With DFT (r2SCAN), we obtain for TaNbC (P3m1) (P3m1 order with 33% unlike pairs) a unit-cell parameter a of 3.123 Å, a lattice constant c of 14.89 Å, a ρ_calc of 11.32 g cm⁻³ and a mean nearest-neighbour distance of 2.192 Å.
With MACE-MPA-0 (machine-learned potential), we obtain for Nb₃MoRu₅Co₃ (Pmm2) an average volume per atom of 14 Å^3/atom.
Calculations on CuIr (P6̄m2) with DFT-PBE (remark: doubtful) yield an electronic DOS in a window of about ±0.2 eV centered on the Fermi energy of 1.285 states/eV per atom and an ω_p ∥ c of 4.111 eV.
With r2SCAN+D4, we obtain for ordered In₀.₄Al₀.₆P₀.₄As₀.₆ (R3m) a hole effective mass m_h* harmonically averaged over directions of 0.275 m₀.
With GFN1-xTB (tight binding), we obtain for ordered GaP₀.₆As₀.₄ (R3m) (+2.4% biaxial strain in the (0001) plane) a strain-induced change in total energy of 10.83 meV/atom and an average in-plane normal stress (+ tensile, − compressive) of 3.009 GPa.
With DFT (r2SCAN), we obtain for K2NiF4-type potassium tetrafluoromanganate(II) (-0.75% uniaxial strain along [110]) a maximum local spin moment of 4.469 μB. Experimentally, unstrained K2MnF4 (K2NiF4 type, I4/mmm) has an ordered moment of 4.54 μB (single crystal, for Mn, 4.2 K, neutron scattering).
Calculations on La2RuAlO6 (I4/m) with HSE03 yield a total magnetic moment per atom of 0.1 Bohr magnetons per atom.
Calculations on Hf₄Co₇Ge₆ (Im3̄m) (-4.5% biaxial strain in the (001) plane) with DFT-PBE yield an average volume per atom of 13 Å^3/atom.
Calculations on ordered Ga₀.₅Al₀.₅N (R3m) with DFT-PBEsol (remark: without LO-TO splitting) yield a maximum zone-center phonon frequency (no LO-TO splitting) of 705 cm^-1.
With RPBE, we obtain for ordered PbHf₀.₅Ti₀.₅O₃ (Pmm2) (-0.75% uniaxial strain along [010]) a calculated energy gap of 2.4 eV.
Calculations on C40 vanadium disilicide (+1% biaxial strain in the (0001) plane) with DFT-PBEsol yield an electronic DOS in a window of about ±0.2 eV centered on the Fermi energy of 0.575 states/eV per atom, a strain-induced change in total energy of 3.144 meV/atom and an average in-plane normal stress (+ tensile, − compressive) of 4.122 GPa.
With WC, we obtain for Li₉P₂N (R3̄m) a calculated min. direct gap of 1.375 eV.
Calculations on fluorite-type lutetium dihydride (Fm3̄m) with vdW-DF-cx yield an electronic DOS in a window of about ±0.2 eV centered on the Fermi energy of 0.191 states/eV per atom and a mean Fermi velocity ⟨v_F⟩ of 7.236 10⁵ m/s.
Calculations on TaTi₂IrO₈ (Pmmm) with DFT (LDA) yield an electronic DOS in a window of about ±0.4 eV centered on the Fermi energy of 0.326 states/eV per atom.
Calculations on ZnCd2 (I4/mcm) with DFT-PBE yield a calculated energy gap of 0.0 eV.
With DFT (LDA), we obtain for MoN (molybdenum mononitride) (P6₃/mmc) (+0.8% biaxial strain in the (0001) plane) an electronic DOS in a window of about ±0.2 eV centered on the Fermi energy of 0.405 states/eV per atom.